one F atom on free-standing graphene with a single C vacancy whose 3 rim atoms are replaced by N | RPBE-D3(0) on r2SCAN+rVV10 geometries (remark: r2SCAN+rVV10 missed the one such barrier measured; partly strain, at r2SCAN+rVV10's lattice constant) | E$_{TS}$ for permeation (relative to the free atom): 1.59 eV | E$_{TS}$ for penetration relative to ½ F$_{2}$: 2.56 eV | saddle-point energy for passage through the sheet, relative to the pristine-sheet adatom: 3.12 eV
one N atom on a free-standing h-BN sheet, one layer thick, with a 21.8° tilt boundary of pentagonal and heptagonal rings containing B–B bonds, after relaxation the defect differs on its two sides, one called upper | rev-vdW-DF2 on r2SCAN+rVV10 geometries (remark: r2SCAN+rVV10 missed the one such barrier measured; bonds of the sheet break open; changing places with one of the sheet's atoms may be far easier; partly strain, at r2SCAN+rVV10's lattice constant) | E$_{TS}$ for permeation (relative to the free atom): -1.83 eV | E$_{TS}$ for penetration relative to ½ N$_{2}$: 3.28 eV | saddle-point energy for passage through the sheet, relative to the pristine-sheet adatom: -1.32 eV
one selenium atom on free-standing monolayer hexagonal BN with a four-atom pore made by removing one B and its three neighbours | RPBE-D3(0) on r2SCAN+rVV10 geometries (remark: r2SCAN+rVV10 missed the one such barrier measured; bonds of the sheet break open; partly strain, at r2SCAN+rVV10's lattice constant) | E$_{TS}$ for permeation (relative to the free atom): -2.51 eV | saddle-point energy for passage through the sheet, relative to the pristine-sheet adatom: -2.10 eV
single P atom on a pristine freestanding 1H-WSe$_{2}$ monolayer | r2SCAN+rVV10 (remark: r2SCAN+rVV10 missed the one such barrier measured; bonds of the sheet break open) | E$_{TS}$ for permeation (relative to the free atom): 1.67 eV